First-principles data

Calculations on orthorhombic CdBrCl (Pmm2, no. 25) with RPBE+D3 (remark: doubtful: it includes the strain energy of another functional's geometry) yield an energy of mixing from CdCl2 and CdBr2 in the P-4m2 structure of 2.254 meV/atom.